{"compound": "monoclinic (P21/c) ZrO2 with Ge on 6.25% of the cation sites, with the dopants filling adjacent cation planes in turn, normal to the polar phase's b axis", "system": "stress-free, Zr30Ge2O64 cell", "method": "LDA", "remark": "not checked against measurements", "shortest axis of the pseudocubic unit cell [angstrom]": 5.079, "bpc (apc ≤ bpc ≤ cpc) [angstrom]": 5.127, "pseudocubic long-axis length [angstrom]": 5.281}
{"compound": "tetragonal P42/nmc Hf₀.₅Zr₀.₅O₂", "system": "coherent with the (001) plane of the polar phase at -2% biaxial strain, in its own most stable orientation, one SQS supercell (Hf₁₆Zr₁₆O₆₄)", "method": "LDA", "remark": "not checked against measurements", "shortest axis of the pseudocubic unit cell [angstrom]": 4.897, "bpc (apc ≤ bpc ≤ cpc) [angstrom]": 5.094, "pseudocubic long-axis length [angstrom]": 5.125}
{"compound": "tetragonal (P42/nmc) HfO2 with N on 6.25% of the anion sites and compensating vacancies on 3.12% of the O sites", "system": "stress-free, Hf32O58N4 cell", "method": "r²SCAN", "remark": "not checked against measurements; the tetragonal cell is distorted, and is tetragonal only on average", "shortest axis of the pseudocubic unit cell [angstrom]": 5.070, "bpc (apc ≤ bpc ≤ cpc) [angstrom]": 5.093, "pseudocubic long-axis length [angstrom]": 5.154}
{"compound": "antipolar Pbca phase of Hf₀.₅Zr₀.₅O₂ with Ca substituted on 3.12% of the cation sites and 1.56% of the O sites vacant for charge compensation", "system": "coherent with the (111) plane of the polar phase at +3% biaxial strain, in its own most stable orientation, one SQS supercell (Zr₁₆Hf₁₅CaO₆₃)", "method": "r²SCAN", "remark": "not checked against measurements", "shortest axis of the pseudocubic unit cell [angstrom]": 5.117, "bpc (apc ≤ bpc ≤ cpc) [angstrom]": 5.154, "pseudocubic long-axis length [angstrom]": 5.327}
{"compound": "Mg-substituted m-phase ZrO₂ (P21/c) with a Mg cation fraction of 3.12% and a compensating O-vacancy fraction of 1.56%", "system": "coherent with the (001) plane of the polar phase at -3% biaxial strain, in its own most stable orientation, one SQS supercell (Zr₃₁MgO₆₃)", "method": "r²SCAN", "remark": "not checked against measurements", "shortest axis of the pseudocubic unit cell [angstrom]": 4.918, "bpc (apc ≤ bpc ≤ cpc) [angstrom]": 5.119, "pseudocubic long-axis length [angstrom]": 5.454}
{"compound": "monoclinic (P21/c) ZrO2 with Ba on 3.12% of the cation sites and compensating vacancies on 1.56% of the O sites", "system": "clamped to the polar phase's (001) plane at +2% biaxial strain, in its own lowest orientation, one quasi-random Zr31BaO63 cell", "method": "r2SCAN+rVV10", "remark": "not checked against measurements", "shortest axis of the pseudocubic unit cell [angstrom]": 5.164, "bpc (apc ≤ bpc ≤ cpc) [angstrom]": 5.167, "pseudocubic long-axis length [angstrom]": 5.397}
{"compound": "antipolar Pbca phase of HfO₂ with Fe substituted on 12.5% of the cation sites and 3.12% of the O sites vacant for charge compensation", "system": "fully relaxed Hf₂₈Fe₄O₆₂ supercell, one special quasi-random structure", "method": "PBEsol", "remark": "not checked against measurements; an electronic state is unsure", "shortest axis of the pseudocubic unit cell [angstrom]": 4.982, "bpc (apc ≤ bpc ≤ cpc) [angstrom]": 5.018, "pseudocubic long-axis length [angstrom]": 5.210}
{"compound": "monoclinic (P21/c) HfO2 with Si on 6.25% of the cation sites", "system": "stress-free, one quasi-random Hf30Si2O64 cell", "method": "LDA", "remark": "not checked against measurements", "shortest axis of the pseudocubic unit cell [angstrom]": 5.053, "bpc (apc ≤ bpc ≤ cpc) [angstrom]": 5.067, "pseudocubic long-axis length [angstrom]": 5.260}
{"compound": "t-phase ZrO₂ (P42/nmc) with 3.12% Ca (cation-site basis) and 1.56% compensating O vacancies (O-site basis)", "system": "coherent with the (001) plane of the polar phase at 0% biaxial strain, in its own most stable orientation, one SQS supercell (Zr₃₁CaO₆₃)", "method": "r2SCAN+rVV10", "remark": "not checked against measurements", "shortest axis of the pseudocubic unit cell [angstrom]": 5.065, "bpc (apc ≤ bpc ≤ cpc) [angstrom]": 5.085, "pseudocubic long-axis length [angstrom]": 5.273}
{"compound": "Ti-doped monoclinic Hf₀.₅Zr₀.₅O₂ (P21/c) with 6.25% of cation sites substituted", "system": "fully relaxed Hf₁₅Zr₁₅Ti₂O₆₄ supercell, one special quasi-random structure", "method": "PBEsol", "remark": "not checked against measurements", "shortest axis of the pseudocubic unit cell [angstrom]": 5.093, "bpc (apc ≤ bpc ≤ cpc) [angstrom]": 5.176, "pseudocubic long-axis length [angstrom]": 5.272}
{"compound": "t-phase Hf₀.₅Zr₀.₅O₂ (P42/nmc) with 6.25% Al (cation-site basis) and 1.56% compensating O vacancies (O-site basis)", "system": "coherent with the (001) plane of the polar phase at -1% biaxial strain, in its own most stable orientation, one SQS supercell (Hf₁₅Zr₁₅Al₂O₆₃)", "method": "PBEsol", "remark": "not checked against measurements", "shortest axis of the pseudocubic unit cell [angstrom]": 4.964, "bpc (apc ≤ bpc ≤ cpc) [angstrom]": 5.070, "pseudocubic long-axis length [angstrom]": 5.178}
{"compound": "tetragonal (P42/nmc) HfO2 with Nd on 6.25% of the cation sites and compensating vacancies on 1.56% of the O sites", "system": "clamped to the polar phase's (111) plane at +2% biaxial strain, in its own lowest orientation, one quasi-random Hf30Nd2O63 cell", "method": "r2SCAN+rVV10", "remark": "not checked against measurements; the tetragonal cell is distorted, and is tetragonal only on average", "shortest axis of the pseudocubic unit cell [angstrom]": 5.113, "bpc (apc ≤ bpc ≤ cpc) [angstrom]": 5.154, "pseudocubic long-axis length [angstrom]": 5.184}
{"compound": "polar orthorhombic (Pca21) ZrO₂ with Sr on 3.12% of the cation sites and compensating vacancies on 1.56% of the O sites", "system": "coherent with the (111) plane of the polar phase at +3% biaxial strain, in its own most stable orientation, one SQS supercell (Zr₃₁SrO₆₃)", "method": "r2SCAN+rVV10", "remark": "not checked against measurements", "shortest axis of the pseudocubic unit cell [angstrom]": 5.131, "bpc (apc ≤ bpc ≤ cpc) [angstrom]": 5.152, "pseudocubic long-axis length [angstrom]": 5.341}
{"compound": "antipolar orthorhombic (Pbca) HfO2 with Sc on 12.5% of the cation sites and compensating vacancies on 3.12% of the O sites", "system": "stress-free, one quasi-random Hf28Sc4O62 cell", "method": "r2SCAN+rVV10", "remark": "not checked against measurements", "shortest axis of the pseudocubic unit cell [angstrom]": 5.001, "bpc (apc ≤ bpc ≤ cpc) [angstrom]": 5.065, "pseudocubic long-axis length [angstrom]": 5.206}
{"compound": "Pbcn-phase HfO₂ with Lu and Nb substituting 12.5% and 12.5% of the cations, respectively", "system": "fully relaxed Hf₂₄Lu₄Nb₄O₆₄ supercell, one special quasi-random structure", "method": "r²SCAN", "remark": "not checked against measurements", "shortest axis of the pseudocubic unit cell [angstrom]": 4.914, "bpc (apc ≤ bpc ≤ cpc) [angstrom]": 5.228, "pseudocubic long-axis length [angstrom]": 5.752}
{"compound": "Nd-substituted m-phase ZrO₂ (P21/c) with a Nd cation fraction of 6.25% and a compensating O-vacancy fraction of 1.56%", "system": "coherent with the (111) plane of the polar phase at 0% biaxial strain, in its own most stable orientation, one SQS supercell (Zr₃₀Nd₂O₆₃)", "method": "r²SCAN", "remark": "not checked against measurements", "shortest axis of the pseudocubic unit cell [angstrom]": 4.981, "bpc (apc ≤ bpc ≤ cpc) [angstrom]": 5.124, "pseudocubic long-axis length [angstrom]": 5.324}
{"compound": "antipolar orthorhombic (Pbca) Hf0.5Zr0.5O2 with Ge on 6.25% of the cation sites", "system": "clamped to the polar phase's (111) plane at +1% biaxial strain, in its own lowest orientation, one quasi-random Hf15Zr15Ge2O64 cell", "method": "LDA", "remark": "not checked against measurements", "shortest axis of the pseudocubic unit cell [angstrom]": 4.980, "bpc (apc ≤ bpc ≤ cpc) [angstrom]": 5.029, "pseudocubic long-axis length [angstrom]": 5.196}
{"compound": "monoclinic (P21/c) ZrO2 with Y on 6.25% of the cation sites, Si on 3.12% of the cation sites and compensating vacancies on 1.56% of the O sites", "system": "stress-free, one quasi-random Zr29Y2SiO63 cell", "method": "HSE06", "remark": "not checked against measurements", "shortest axis of the pseudocubic unit cell [angstrom]": 5.172, "bpc (apc ≤ bpc ≤ cpc) [angstrom]": 5.188, "pseudocubic long-axis length [angstrom]": 5.356}
{"compound": "tetragonal (P42/nmc) ZrO2 with Ce on 12.5% of the cation sites", "system": "clamped to the polar phase's (111) plane at -2% biaxial strain, in its own lowest orientation, one quasi-random Zr28Ce4O64 cell", "method": "LDA", "remark": "not checked against measurements", "shortest axis of the pseudocubic unit cell [angstrom]": 5.052, "bpc (apc ≤ bpc ≤ cpc) [angstrom]": 5.061, "pseudocubic long-axis length [angstrom]": 5.130}
{"compound": "antipolar orthorhombic (Pbca) Hf0.5Zr0.5O2 with Ge on 9.38% of the cation sites", "system": "stress-free, one quasi-random Zr15Hf14Ge3O64 cell", "method": "r2SCAN+rVV10", "remark": "not checked against measurements", "shortest axis of the pseudocubic unit cell [angstrom]": 4.991, "bpc (apc ≤ bpc ≤ cpc) [angstrom]": 5.056, "pseudocubic long-axis length [angstrom]": 5.207}
{"compound": "P42/nmc HfO₂ containing 6.25 cation% La, 6.25 cation% Sc and compensating vacancies on 3.12% of O sites", "system": "fully relaxed Hf₂₈La₂Sc₂O₆₂ supercell, one special quasi-random structure", "method": "HSE06", "remark": "not checked against measurements; the tetragonal cell is distorted, and is tetragonal only on average", "shortest axis of the pseudocubic unit cell [angstrom]": 5.098, "bpc (apc ≤ bpc ≤ cpc) [angstrom]": 5.104, "pseudocubic long-axis length [angstrom]": 5.175}
{"compound": "P21/c ZrO₂ co-doped with 6.25% Gd and 6.25% Ga on the cation sublattice, charge-compensated by vacancies on 3.12% of O sites", "system": "fully relaxed Zr₂₈Gd₂Ga₂O₆₂ supercell, one special quasi-random structure", "method": "PBEsol", "remark": "not checked against measurements", "shortest axis of the pseudocubic unit cell [angstrom]": 5.148, "bpc (apc ≤ bpc ≤ cpc) [angstrom]": 5.192, "pseudocubic long-axis length [angstrom]": 5.315}
{"compound": "t-phase Hf₀.₅Zr₀.₅O₂ (P42/nmc) with 3.12% Mg (cation-site basis) and 1.56% compensating O vacancies (O-site basis)", "system": "coherent with the (111) plane of the polar phase at 0% biaxial strain, in its own most stable orientation, one SQS supercell (Zr₁₆Hf₁₅MgO₆₃)", "method": "r²SCAN", "remark": "not checked against measurements", "shortest axis of the pseudocubic unit cell [angstrom]": 5.079, "bpc (apc ≤ bpc ≤ cpc) [angstrom]": 5.084, "pseudocubic long-axis length [angstrom]": 5.206}
{"compound": "Al-substituted m-phase ZrO₂ (P21/c) with an Al cation fraction of 6.25% and a compensating O-vacancy fraction of 1.56%", "system": "coherent with the (001) plane of the polar phase at -1% biaxial strain, in its own most stable orientation, one SQS supercell (Zr₃₀Al₂O₆₃)", "method": "PBEsol", "remark": "not checked against measurements", "shortest axis of the pseudocubic unit cell [angstrom]": 4.983, "bpc (apc ≤ bpc ≤ cpc) [angstrom]": 5.188, "pseudocubic long-axis length [angstrom]": 5.323}